DFT results

amorphous SiO2 with 4.1 OH/nm², band of the O-H stretch of hydrogen-bonded OH bonded to Si (the highest in wavenumber of 3 such; one mode per cell) at the reacting site after the step O-H* + SiMe3(NC4H8) → O-SiMe2(NC4H8)* + CH4, 1.5 nm² cell by r2SCAN+rVV10 (remark: such values missed their lab check in r2SCAN+rVV10; one small patch, and a learned potential made the glass; the product may have lower forms; rough for a hydrogen-bonded group) => ν_anh (Morse estimate) 3169 cm^-1